| crystal | case | method | remark | d_min(Si_ads-O_surf) [angstrom] | shortest H-bond distance r(H···Cl), surface O-H donor [angstrom] | largest Si-Cl bond length change upon adsorption [angstrom] | largest Si-H bond length change upon adsorption [angstrom] |
|---|---|---|---|---|---|---|---|
| SiH2Cl2 on an AlN(10-10) slab terminated by one OH per top Al atom and one H per top N atom | adsorbed as the whole molecule, 1.08 per square nanometre | r²SCAN+rVV10 | the surface is metastable, as it has a lower form | 1.72 | 2.23 | 0.272 | -0.008 |